With r²SCAN+rVV10, we obtain for a surface Mo atom (bonded to H, O and 10 Mo; 1.1 Å below the adsorbate-free surface's top heavy atom) beside intact adsorbed SiH4 on half-monolayer (2×1) phase of O in triply coordinated sites on Mo(110) (coverage 0.89 per nm²) (remark: at best metastable, as a reacted form is lower) a bond length Mo-H of 1.98 Å, a bond length Mo-O of 2.09 Å, a shortest bond length Mo-Mo of 2.61 Å and a longest bond length Mo-Mo of 3.22 Å.